crystal	space group	case	method	magnetic moment [μB/atom]
ZrVTe4	P2/m	sheet, 1 layer	DFT (LDA)	0.22